hexagonal LaPtBi (space group P63mc)
functional: r²SCAN+rVV10
resistivity × MFP, worst axis: 355 ×10⁻¹⁶ Ω m²

Li (space group Fm-3m)
functional: r2SCAN
real dielectric function ε1(633 nm): -11
imaginary relative permittivity (2nk) at 633 nm: 0.63

monoclinic K3TlBi2Se6 (space group C2/m)
functional: r²SCAN+rVV10
average partial charge on potassium by Bader partitioning: 0.79 e
average partial charge on thallium by Bader partitioning: 0.88 e
average partial charge on bismuth by Bader partitioning: 1.19 e
average partial charge on selenium by Bader partitioning: -0.94 e

CuMoC2O4NH5 (space group P-1)
functional: r2SCAN
electron effective mass at 8° from the c axis: 10 m₀
me* at 18° from b: 24 m₀